According to DFT-r2SCAN, CaIrAl (Pnma, #62) has a bulk modulus of 99 GPa.